DFT results

With hybrid DFT (HSE06), we obtain for full-Heusler TaFe₂Al (space group Fm3̄m) (16 GPa) a computed minimum direct energy gap of 1.737 eV.

Calculations on PtHgF6 (space group R-3) with LDA+U yield a computed minimum direct energy gap of 2.056 eV.

Calculations on the barium strontium cadmium telluride BaSr₂CdTe₄ (space group Cmmm) with DFT (r2SCAN) yield a computed minimum direct energy gap of 1.493 eV.

With DFT-PBEsol, we obtain for CaAgGaSe₂S (space group P1) a computed minimum direct energy gap of 1.335 eV.

Calculations on BiSbTe₃ (space group P2/m) with r²SCAN+D4 yield a computed minimum direct energy gap of 0.510 eV.

With B1WC, we obtain for InPbI2Br (space group Cm) a computed minimum direct energy gap of 2.299 eV.

Calculations on the scandium gold germanide ScAuGe (space group F4̄3m) (in the ScAuSn lattice) with M06 yield a computed minimum direct energy gap of 1.156 eV.

Calculations on GaAl5P6 (space group P-4m2) (at 2 GPa) with GW (G0W0 from HSE06) yield a computed minimum direct energy gap of 2.441 eV.

With vdW-DF3-opt1, we obtain for Ca2Al2Se5 (space group P-3m1) a computed minimum direct energy gap of 0.723 eV.

With DFT (r2SCAN), we obtain for the magnesium mercury zinc selenide MgHg₂ZnSe₄ (space group R3m) (+2.4% axial strain in the [0001] direction) a computed minimum direct energy gap of 0.384 eV.

With HISS, we obtain for the rubidium potassium lithium phosphide RbKLiP (space group P6₃mc) (remark: doubtful: it relaxed to a cell whose proportions differ from the given one's by over 8%) a computed minimum direct energy gap of 1.174 eV, a direction-averaged hole mass m_h (harmonic mean) of 0.979 m₀, an isotropic shear modulus μ (Hill approximation) of 6.71 GPa, a modulus of elasticity (Hill average) of 16.76 GPa, a C11 of 32.96 GPa and a C12 of 18.30 GPa.

Calculations on HfRuAl2 (space group F-43m) (on the lattice of TiRuAl2) with SCAN yield a computed minimum direct energy gap of 0.282 eV.

Calculations on Mg2Hg2Se3Te (space group P3m1) (+2% biaxial strain in the (0001) plane) with evGW@r²SCAN yield a computed minimum direct energy gap of 0.778 eV.

Calculations on the lithium scandium tantalum oxide LiSc₂TaO₆ (space group R3) (ε_biax = +2.25% in the (0001) plane, all other strains zero) with hybrid DFT (HSE06) yield a computed minimum direct energy gap of 5.952 eV, a strain energy of 12.75 meV per atom and a half-trace of the in-plane stress tensor (compression negative) of 7.525 GPa.

Calculations on KIn₂ClBr₂ (space group I4/mmm) with DFT (LDA) yield a computed minimum direct energy gap of 1.539 eV.

With hybrid DFT (HSE06), we obtain for Cs₄Cu₄Te₃Se (space group Cm) a computed minimum direct energy gap of 2.571 eV.